| formula | space group | system | theory | remark | result |
|---|---|---|---|---|---|
| ordered Zr0.25Ti0.75N (100) surface | I4/mmm | d_slab = 6.5 Å | hybrid DFT (HSE06) | - | E_vac − E_F 2.46 eV |
| Cs4RbCuO2Se | P4/mmm | K substituting for Rb, 1 in 4 | hybrid DFT (HSE06) | doubtful: it includes the strain energy of another functional's geometry | substitution energy E_sub -0.02 eV |
| Sn4Ga2In5 | C2/m | neutral indium vacancy (9-fold site), vs. pure elements, 33 atoms/cell | DFT (PBEsol) | doubtful | E_form 0.30 eV |
| Fe2Si | P-3m1 | arsenic dopant on a silicon site, 1 out of 12 | DFT (PBEsol) | - | DOS near E_F (about ±0.4 eV) 0.679 states/eV per atom; near-E_F spin polarization 20.37 %; total magnetization of the cell 24.99 μB; highest spin moment of any atom 2.590 μB |